ordered Ge2.5Sn0.5N4 (#6) by PET-MAD-S 1.6 (machine-learned potential) → E_form -0.08 eV atom⁻¹
Mn3Co4CdO12 (Im-3) by PBE+U → E_form -1.48 eV atom⁻¹
Nb2 O8 Sn1 Zr1 (#25) by PBEsol → E_form -2.54 eV atom⁻¹
S1 Si1 Ta2 (#38) by PBEsol → E_form -0.23 eV atom⁻¹
Au1 Cs2 F6 Ni1 (#225) by BLYP (remark: doubtful: it includes the strain energy of another functional's geometry) → E_form -2.00 eV atom⁻¹
Sb1 Se1 Te1 Y1 (#160) by PBE → E_form -0.65 eV atom⁻¹
CdZn2O3 (Cm) by MACE-MPA-0 (machine-learned potential) → E_form -1.41 eV atom⁻¹
rock-salt TiN (Fm-3m) by PBEsol → E_form -1.96 eV atom⁻¹ [experiment: formation enthalpy = -336 kJ/mol, or -1.74 eV/atom (NaCl type, 298 K)]
SbNi3 (Pmmn) by MACE-MPA-0 (machine-learned potential) → E_form -0.15 eV atom⁻¹ [experiment: formation enthalpy = -75.3 kJ/mol (δ)]
La3 Mn2 Sn7 (#10) by PBE → E_form -0.45 eV atom⁻¹
Si1 Sn3 Zr5 (#193) by PBEsol → E_form -0.81 eV atom⁻¹
Al2Bi2Te3 (R-3m) by LDA → E_form -0.27 eV atom⁻¹
In3 Pb2 Se2 (#166) by MACE-MPA-0 (machine-learned potential) (remark: doubtful: it relaxed to a cell whose proportions differ from the given one's by over 8%) → E_form -0.03 eV atom⁻¹
S1 Se1 Sn1, free-standing 2D crystal by PBE → E_form -0.34 eV atom⁻¹
WS3 (tungsten trisulfide) (#191) by PW91 (remark: doubtful: it includes the strain energy of another functional's geometry) → E_form -0.08 eV atom⁻¹
C1 Ge3 Sn4 (#38) by PBEsol → E_form 0.37 eV atom⁻¹